Simulation summary

With GGA-PBEsol, we obtain for cubic Y<sub>3</sub>Se<sub>3</sub>S (space group I4<sub>1</sub>32) (compare: mixture) a volume in PBEsol of 25.05 Å³ per atom and a formation energy in PBEsol of -1.966 eV per atom.
With Boltzmann equation in r2SCAN+rVV10, with I's mass set to 35.5, we obtain for orthorhombic CrSI (space group Pmmn) (temperature: 300, mass of: I, mass: 35.5) (remark: without scattering by spins) a lattice thermal conductivity along b at 300 K by the Boltzmann equation in r2SCAN, with one element's mass changed of 14.44 W/(m K) and a lattice thermal conductivity along c at 300 K by the Boltzmann equation in r2SCAN, with one element's mass changed of 1.46 W/(m K).